ordered WS1.5Te0.5 (space group P3m1) | B1WC | calculated bandgap: 1.1 eV
CuTi2Ge (space group P4/mmm), (001) in-plane biaxial strain of -0.5% | DFT-PBEsol | lowest q = 0 optical phonon frequency ν_opt (minus sign if imaginary): 125.6 1/cm
VCa5O6 (space group C2/m), uniaxially strained by +1% along [010] | DFT-HSE06 (remark: not the ground state) | lowest q = 0 optical phonon frequency ν_opt (minus sign if imaginary): 183.8 1/cm
CuLi4NF2 (space group Immm) | DFT-r2SCAN | conduction-band effective mass: 0.59 m0